{"formula": "monoclinic IGZO", "sg": "P2/m", "case": "(Sn(In)–N(O)) defect complex, with its cations ordered, on the In site with 6 O neighbours at a mean 2.19 Å and the O site with 1 Ga + 3 In neighbours at a mean 2.15 Å, net spin 1 μB at charge +3 and 2 μB at charge +2, in a metastable form at charge +2", "xc": "HISS", "remark": "it has rearranged away from the named sites; one charge is never the lowest (negative U); the pair isn't bound at some charges; one vibration describes it poorly; from an extrapolated curve; such values missed their lab check", "Huang–Rhys S of the final charge state +2 after a vertical transition at the geometry of charge state +3": 58}
{"formula": "α-quartz silicon dioxide", "sg": "P3_221", "case": "(Hf(Si)–F(O)) defect complex, net spin 0 μB at charge +1 and 1 μB at charge 0, in a metastable form at charge 0", "xc": "r2SCAN", "remark": "it has rearranged away from the named sites; one charge is never the lowest (negative U); one vibration describes it poorly; from an extrapolated curve; such values missed their lab check", "Huang–Rhys S of the final charge state 0 after a vertical transition at the geometry of charge state +1": 91}
{"formula": "alpha-Al2O3", "sg": "R-3c", "case": "interstitial Ta, net spin 1 μB at charge 0 and 2 μB at charge -1, in a metastable form at charge 0", "xc": "DD-r2SCAN", "remark": "one charge is never the lowest (negative U); the spin is unsure; one vibration describes it poorly; from an extrapolated curve; such values missed their lab check", "Huang–Rhys S of the final charge state -1 after a vertical transition at the geometry of charge state 0": 53}
{"formula": "gallium(III) arsenide", "case": "(V(As)–O(As)) defect complex, net spin 1 μB at charge +1 and 0 μB at charge 0, in a metastable form at charge +1", "xc": "HISS", "remark": "one charge is never the lowest (negative U); one vibration describes it poorly; from an extrapolated curve; such values missed their lab check", "Huang–Rhys S of the final charge state +1 after a vertical transition at the geometry of charge state 0": 64}
{"formula": "wurtzite GaN", "sg": "P63mc", "case": "F on N's site next to Sc on Ga's site, net spin 0 μB at charge +2 and 1 μB at charge +1", "xc": "HISS", "remark": "one charge is never the lowest (negative U); one vibration describes it poorly; such values missed their lab check", "Huang–Rhys S of the final charge state +2 after a vertical transition at the geometry of charge state +1": 50, "accepting-mode phonon energy ħΩ for charge state +2, along the +2/+1 configuration coordinate [meV]": 30, "accepting-mode phonon energy ħΩ for charge state +1, along the +2/+1 configuration coordinate [meV]": 32, "free-to-bound emission linewidth at 0 K (hole capture in charge state +1) [eV]": 0.51}
{"formula": "hexagonal germania", "case": "V(Ge), net spin 1 μB at charge -3 and 0 μB at charge -4", "xc": "DD-r2SCAN", "remark": "one charge is never the lowest (negative U); an unsure charge correction; one vibration describes it poorly; such values missed their lab check", "Huang–Rhys S of the final charge state -3 after a vertical transition at the geometry of charge state -4": 160, "accepting-mode phonon energy ħΩ for charge state -3, along the -3/-4 configuration coordinate [meV]": 16, "Huang–Rhys S of the final charge state -4 after a vertical transition at the geometry of charge state -3": 48, "accepting-mode phonon energy ħΩ for charge state -4, along the -3/-4 configuration coordinate [meV]": 28, "luminescence band width at 0 K for capture of an electron by the defect with charge -3 [eV]": 0.42, "free-to-bound emission linewidth at 0 K (hole capture in charge state -4) [eV]": 0.51}
{"formula": "monoclinic gallium(III) oxide", "case": "(V(O)–Li(Ga)) defect complex, on the O site with 3 Ga neighbours at a mean 1.91 Å and the Ga site with 6 O neighbours at a mean 2.00 Å, net spin 1 μB at charge -1 and 0 μB at charge -2, in a metastable form at charge -2", "xc": "DD-r2SCAN", "remark": "one charge is never the lowest (negative U); one vibration describes it poorly; such values missed their lab check", "Huang–Rhys S of the final charge state -1 after a vertical transition at the geometry of charge state -2": 71, "accepting-mode phonon energy ħΩ for charge state -1, along the -1/-2 configuration coordinate [meV]": 26, "Huang–Rhys S of the final charge state -2 after a vertical transition at the geometry of charge state -1": 51, "accepting-mode phonon energy ħΩ for charge state -2, along the -1/-2 configuration coordinate [meV]": 23}
{"formula": "bixbyite indium(III) oxide", "sg": "Ia-3", "case": "As(O), net spin 0 μB at charge +3 and 1 μB at charge +2, in a metastable form at charge +3", "xc": "HSE06", "remark": "it has rearranged away from the named sites; a lower electronic state was found; one charge is never the lowest (negative U); one vibration describes it poorly; from an extrapolated curve; such values missed their lab check", "Huang–Rhys S of the final charge state +2 after a vertical transition at the geometry of charge state +3": 48}
{"formula": "ordered Hf0.5Zr0.5O2", "sg": "Pc", "case": "(H(i)–C(O)) defect complex, on the O site with 1 Hf + 2 Zr neighbours at a mean 2.11 Å, net spin 0 μB at charge +1 and 1 μB at charge 0", "xc": "HSE06", "remark": "a lower electronic state was found; one charge is never the lowest (negative U); one vibration describes it poorly; from an extrapolated curve; such values missed their lab check", "Huang–Rhys S of the final charge state 0 after a vertical transition at the geometry of charge state +1": 82}
{"formula": "rutile titania", "case": "V(Ti), net spin 2 μB at charge 0 and 1 μB at charge -1", "xc": "r2SCAN", "remark": "one charge is never the lowest (negative U); one vibration describes it poorly; depends on the cell's size; from an extrapolated curve; such values missed their lab check", "Huang–Rhys S of the final charge state 0 after a vertical transition at the geometry of charge state -1": 53}
{"formula": "sinoite (disilicon dinitride oxide)", "case": "Bi(Si), net spin 1 μB at charge -2 and 0 μB at charge -3, in a metastable form at charge -2", "xc": "DD-r2SCAN", "remark": "it has rearranged away from the named sites; one charge is never the lowest (negative U); the same atoms are lower as another defect; one vibration describes it poorly; such values missed their lab check", "Huang–Rhys S of the final charge state -2 after a vertical transition at the geometry of charge state -3": 73, "accepting-mode phonon energy ħΩ for charge state -2, along the -2/-3 configuration coordinate [meV]": 15, "Huang–Rhys S of the final charge state -3 after a vertical transition at the geometry of charge state -2": 76, "accepting-mode phonon energy ħΩ for charge state -3, along the -2/-3 configuration coordinate [meV]": 21, "free-to-bound emission linewidth at 0 K (hole capture in charge state -3) [eV]": 0.44}
{"formula": "silicon", "case": "(O(i)–N(Si)) defect complex, net spin 0 μB at charge +1 and 1 μB at charge 0", "xc": "HSE06", "remark": "one vibration describes it poorly; such values missed their lab check", "Huang–Rhys S of the final charge state +1 after a vertical transition at the geometry of charge state 0": 9.2, "accepting-mode phonon energy ħΩ for charge state +1, along the +1/0 configuration coordinate [meV]": 32, "Huang–Rhys S of the final charge state 0 after a vertical transition at the geometry of charge state +1": 27, "accepting-mode phonon energy ħΩ for charge state 0, along the +1/0 configuration coordinate [meV]": 21}